Calculations on the reaction AsH3(g) → AsH2* + H* (dissociative adsorption) at the two atoms of one dimer (bare Si and bare Si) on clean silicon (001) surface with a 2×1 reconstruction (2.36 nm² cell) with RPBE//r²SCAN+rVV10 (remark: not checked against measurements) yield an adsorption energy before reaction (negative if bound) of -0.43 eV and a reaction energy (from the separated reactants to the product) of -1.87 eV.